DFT results

With PBE, we obtain for cubic perovskite RbZnF3 (space group Pm-3m, No. 221) ((111) plane strained biaxially by +1%) (remark: doubtful) a hole mass (harmonic mean over directions) of 1.177 m_e.
Calculations on HfMnNi2In (space group P42/mnm) with PBE yield a volume of 15.7 Å³ per atom.
With MACE-MPA-0 (machine-learned potential), we obtain for SrYCoO4 (space group I4mm, No. 107) a volume of 12.5 Å³ per atom.
Calculations on a 2D slab of TiSe2 (biaxially strained in plane by +3%) with GFN1-xTB (tight binding) yield an energy relative to the unstrained cell of 9.154 meV/atom and a mean in-plane stress, positive in tension of 1.034 N/m.
Calculations on ScGaAl2O6 (space group Cm, No. 8) (keeping the LuGaAl2O6 lattice) with PBEsol yield a mean distance to the nearest neighbour of 1.843 Å and a mean distance from the Sc site to its 6 nearest neighbours of 2.127 Å.
Calculations on Nb2W2SSe7 (space group P3m1, No. 156) with PBE yield a calculated band gap of 0.00 eV.
Calculations on TaV2MoO6 (space group R3, No. 146) with MS2 (remark: doubtful) yield a calculated band gap of 0.00 eV.
Calculations on a 2D slab of NbSSe (uniaxial strain εyy = +4.5%, y in-plane and ⊥ shortest lattice vector) with PBEsol yield a density of states within about 0.2 eV of the Fermi level of 0.916 states/eV per atom, an energy relative to the unstrained cell of 17.55 meV/atom and a uniaxial stress, positive in tension of 3.890 N/m.